DFT results

We ran r²SCAN+rVV10 on titanium triselenide (space group #11) and found that its mean atoms-in-molecules (AIM) charge on Ti is 1.67 e and its mean atoms-in-molecules (AIM) charge on Se is -0.56 e.

When As₂CrRh (space group #31) is calculated with r²SCAN, the mean atoms-in-molecules (AIM) charge on Cr is 0.98 e, the mean atoms-in-molecules (AIM) charge on Rh is -0.20 e and the mean atoms-in-molecules (AIM) charge on As is -0.39 e.